formula  symmetry  case  functional  result
PdNiSi  #156  (11-20) surface plane, t_film = 4.0 Å  DFT (LDA)  density of states within about 0.2 eV of the Fermi level 0.843 states/eV per atom
FeB-type TiSi  Pnma  (001) surface, 9.9 Å film  DFT-PBE  density of states within about 0.2 eV of the Fermi level 0.839 states/eV per atom
alpha-Ta  -  -  rVV10  density of states within about 0.2 eV of the Fermi level 1.288 states/eV per atom; mean Fermi velocity 6.157 10⁵ m/s
ordered PdGe0.5Si0.5  #26  -  DFT-PBEsol  density of states within about 0.2 eV of the Fermi level 0.282 states/eV per atom